First-principles data

[PBEsol] ZnGa2Se2Te2 in P1 (remark: doubtful): mean electronic dielectric constant ε∞ = 9.639, polarization-averaged long-wavelength refractive index = 3.105
[rSCAN] ZnAlPSe in R3m: calculated band gap = 2.47 eV
[r2SCAN] IrPdGeSi in Pmn21: electron-phonon coupling constant λ = 0.347, mean free path of electrons at room temperature = 7.580 nm
[HISS+SOC] AgCu2AuSn2 in I4mm, +1.8% shear strain between [110] and [001]: near-Fermi-level density of states (DOS, window half-width ≈ 0.2 eV) = 0.264 states/eV per atom
[HSE06] Ga2Sc2AlN5 in R3m: ΔHf = -1.08 eV atom⁻¹
[rVV10] As2SSe2 in R-3m, -3% biaxial strain in the (0001) plane: total energy per atom referenced to zero strain = 16.44 meV per atom, average in-plane stress (tensile positive) = -3.923 GPa
[LDA] Cr4IrRh3 in I4/mmm: mean atomic volume = 12.2 Å^3/atom
[PBEsol] lunar caustic in R-3c, +1.5% shear strain between [0001] and [11-20]: mean electronic dielectric constant ε∞ = 4.078, polarization-averaged long-wavelength refractive index = 2.019 [experimental value: unstrained AgNO3 (Pbca): refractive index = 1.744 (293 K)]
[r2SCAN] TiAl5 in C2/m, on the lattice of NiAl5: near-Fermi-level density of states (DOS, window half-width ≈ 0.2 eV) = 0.630 states/eV per atom
[HSE06] In2PSb in Pmn21: calculated lowest direct band-gap energy E_dir = 0.180 eV
[r2SCAN] chalcopyrite zinc tin nitride (remark: without LO-TO splitting): highest Γ-point phonon frequency = 661 cm-1
[PET-MAD-S 1.6 (machine-learned potential)] Zr4SiGe3 in Pm: mean atomic volume = 18.6 Å^3/atom
[PET-MAD-S 1.6 (machine-learned potential)] Sr2Ag3In in Cm: shear modulus (VRH average) = 16.99 GPa, VRH-averaged elastic modulus E = 44.70 GPa, Poisson's ratio (Hill) = 0.316, aggregate compressional wave velocity VP = 3.144 km s⁻¹, aggregate shear-wave velocity VS = 1.631 km s⁻¹, θD from the mean sound velocity = 182.1 K
[PBEsol] MgIrGa in I4mm, -1% biaxial strain in the (001) plane: near-Fermi-level density of states (DOS, window half-width ≈ 0.2 eV) = 0.364 states/eV per atom, mean magnitude of the group velocity on the Fermi surface = 3.346 10⁵ m/s, total energy per atom referenced to zero strain = 1.957 meV per atom, average in-plane stress (tensile positive) = -2.190 GPa
[N12] CaBiO3 in R3: εs = 18.4
[r2SCAN] Zn3SeC3 in P-6m2: calculated density = 5.661 g/cm3, average nearest-neighbor distance ⟨dNN⟩ = 1.928 Å, cell length a = 3.567 Å, lattice constant c = 8.280 Å, first-shell ⟨d⟩ at the Zn site = 2.405 Å
[r2SCAN] K2Ag4BiAs in Pmm2: mean atomic volume = 28.0 Å^3/atom
[LDA] SrMg5 in P6/mmm: ΔHf = -0.07 eV atom⁻¹
[PBEsol] NbNi2Ag in P4/mmm: near-Fermi-level density of states (DOS, window half-width ≈ 0.2 eV) = 0.784 states/eV per atom, mean magnitude of the group velocity on the Fermi surface = 3.740 10⁵ m/s, shear modulus (VRH average) = 50.23 GPa, VRH-averaged elastic modulus E = 137.7 GPa, single-crystal elastic constant C11 = 238.8 GPa, single-crystal elastic constant C12 = 131.1 GPa
[r2SCAN] Ta5Fe in P4/mmm, +2.4% biaxial strain in the (100) plane (remark: without LO-TO splitting): highest Γ-point phonon frequency = 220 cm-1
[revPBE0] Ga4BAs5 in I-4m2, +1% uniaxial strain along [100]: calculated band gap = 1.79 eV
[DD-PBE0] In2GaAlP4 in Pm, -3% uniaxial strain along [010], other dimensions held: calculated lowest direct band-gap energy E_dir = 1.671 eV
[r2SCAN] BaHSCl in P63mc: εs = 7.7
[OFR2] TiIrCoIn in F-43m: mean atomic volume = 14.8 Å^3/atom
[TASK] Hf2TiS4Se2 in P3m1 (remark: doubtful): electron effective mass m* = 1.03 m_e
[MACE-MPA-0+D3(BJ) (machine-learned potential)] Ga2PAs in P3m1, +2.25% shear strain between [11-20] and [1-100]: lowest optical phonon frequency at Γ (imaginary shown as negative) = 40.31 cm-1
[MACE-MPA-0 (machine-learned potential)] diruthenium trisilicide in I4/mmm, on the lattice of Ru2Al3: lowest optical phonon frequency at Γ (imaginary shown as negative) = 59.76 cm-1
[DD-RSH-CAM] CsAlC2O6 in R-3: calculated band gap = 9.33 eV
[optB86b-vdW] CaAlInO4 in P21/m: mean atomic volume = 12.3 Å^3/atom
[r2SCAN+rVV10] CaZrPd2 in P4/mmm (remark: doubtful): mean magnitude of the group velocity on the Fermi surface = 4.659 10⁵ m/s
[r2SCAN+D4] Rb2BaSrI6 in R3 (remark: doubtful: it includes the strain energy of another functional's geometry): ΔHf = -2.09 eV atom⁻¹
[r2SCAN] NiGeF6 in R-3: θD from the mean sound velocity = 440.8 K